First-principles data

HSEsol gives hexagonal close-packed Ti (remark: doubtful: the average over energy may be far from the value at the Fermi level itself, and can even change the other way) a density of states within about 0.2 eV of the Fermi energy of 0.534 states/eV per atom.